First-principles data

formula, space group, case, theory, remark, result
Cs5K3S2Se2, Cm, +1.2% uniaxial strain along [100], PBEsol, without LO-TO splitting, highest phonon wavenumber at q = 0 (without LO–TO splitting) 173 cm^-1
AlInSbBi, #25, "biaxial ε_∥ = -0.8%, (010) plane", vdW-DF2, -, energy relative to the unstrained structure 1.018 meV per atom; mean biaxial stress (tension positive) -0.531 GPa
SrMg₂SbBi, #156, -, r2SCAN, without LO-TO splitting, highest phonon wavenumber at q = 0 (without LO–TO splitting) 240 cm^-1
HfV2Se4, Imma, -, HSE06, -, maximum spin magnetic moment on a single atom 2.552 μ_B
Sr₂ScAlO₆, #225, at the lattice parameters of Sr₂TiAlO₆, r2SCAN, -, density of electronic states g(E) within roughly 0.2 eV on either side of the Fermi level 0.748 states/eV per atom
CaYCd₂, #225, -, HSE06, -, theoretical energy band gap 0.00 eV
Mg₄IrCu, #97, under an applied pressure of 2.5 GPa, vdW-DF3-opt2, -, atomic volume 17.4 Å³ per atom
Ca₅Mg, #187, -, r²SCAN+SOC, -, density of electronic states g(E) within roughly 0.2 eV on either side of the Fermi level 1.133 states/eV per atom
La4Pt4IBr3, Cm, -, rVV10, -, atomic volume 31.0 Å³ per atom
Ca₄La₄IrRu, #139, "biaxial ε_∥ = +0.5%, (001) plane", PET-OMat-S (machine-learned potential), -, atomic volume 37.0 Å³ per atom
K₂CaPbO₄, #10, -, optB88-vdW, -, atomic volume 16.2 Å³ per atom
Sr2Fe2OS2Cl2, I4/mmm, +1% uniaxial strain along [001], PBEsol, -, lowest zone-centre optic mode frequency (negative when imaginary) -52.09 cm^-1
SrTiF₆, #166, -, WC, -, atomic volume 12.9 Å³ per atom
AgAlSnTe₄, #82, -, r2SCAN, -, direction-averaged hole mass m_h (harmonic mean) 0.270 m₀
B₅N₃PAs, #44, under an applied pressure of 6 GPa, r2SCAN, without LO-TO splitting, highest phonon wavenumber at q = 0 (without LO–TO splitting) 1059 cm^-1
Nb₂RuCo, #123, -, MS-PBEl, -, density of electronic states g(E) within roughly 0.2 eV on either side of the Fermi level 1.196 states/eV per atom; Fermi velocity averaged over the Fermi surface 4.110 10⁵ m/s
Mg3HgS2Se2, R3m, -, PBEsol, doubtful, static ε_r 9.6
SrPt₃Tl₂, #191, -, PBEsol, without LO-TO splitting, highest phonon wavenumber at q = 0 (without LO–TO splitting) 176 cm^-1
AgMg2BO4, I-42m, -, r2SCAN, without LO-TO splitting, highest phonon wavenumber at q = 0 (without LO–TO splitting) 856 cm^-1
BaMgCu2, R3m, -, WC, -, density of electronic states g(E) within roughly 0.2 eV on either side of the Fermi level 0.550 states/eV per atom; Fermi velocity averaged over the Fermi surface 4.677 10⁵ m/s
YScInN₃, #156, "biaxial ε_∥ = -2.25%, (101̄0) plane", PET-MAD-S 1.6 (machine-learned potential), -, "orientation-averaged phonon thermal conductivity at room temperature 11.46 W m⁻¹ K⁻¹; lattice thermal conductivity perpendicular to the c axis at room temperature 12.12 W m⁻¹ K⁻¹; lattice thermal conductivity parallel to c (300 K) 10.15 W m⁻¹ K⁻¹; mean phonon thermal conductivity κ_ph at room temperature, excluding phonon-isotope scattering 11.47 W m⁻¹ K⁻¹"
Ta2CuAs4, P-4m2, -, MACE-MPA-0 (machine-learned potential), -, "stiffness matrix element C44 41.40 GPa; Poisson's ratio from the Hill-averaged bulk and shear moduli 0.372; speed of sound (longitudinal, polycrystalline) 4.369 km s⁻¹; polycrystalline shear wave velocity 1.970 km s⁻¹; θ_D^el 256.4 K"
Ge5Si3, Cm, -, GFN1-xTB (tight binding), -, atomic volume 23.4 Å³ per atom
ordered Cs₀.₅Rb₁.₅S, #115, -, r2SCAN, -, "lowest zone-centre optic mode frequency (negative when imaginary) 45.22 cm^-1; orientation-averaged phonon thermal conductivity at room temperature 1.379 W m⁻¹ K⁻¹; lattice thermal conductivity perpendicular to the c axis at room temperature 1.424 W m⁻¹ K⁻¹; lattice thermal conductivity parallel to c (300 K) 1.288 W m⁻¹ K⁻¹; mean phonon thermal conductivity κ_ph at room temperature, excluding phonon-isotope scattering 1.381 W m⁻¹ K⁻¹"
CdSc₂S₄, #111, at the lattice parameters of CdAl₂S₄, PBEsol, -, lowest zone-centre optic mode frequency (negative when imaginary) 35.35 cm^-1; average ε_∞ 6.649; polarization-averaged long-wavelength refractive index 2.579; n_e − n_o -0.006
NaAgAu₂Se₂, #12, -, PBEsol, -, atomic volume 25.3 Å³ per atom
NbAl₅, #38, -, SCAN, -, atomic volume 16.2 Å³ per atom
In₃PS₃, #8, -, HSE06, -, theoretical energy band gap 1.51 eV
MgNi₂As₂, #69, -, PBEsol+DMFT, -, theoretical energy band gap 0.00 eV
Al₈NP₇, #115, -, r2SCAN, -, formation energy from the elements -0.77 eV per atom
ordered Ta₀.₇₅Nb₀.₂₅N, #25, -, PBEsol, -, formation energy from the elements -1.34 eV per atom
ScLa₂Ga₃, #123, -, AM05, -, atomic volume 23.2 Å³ per atom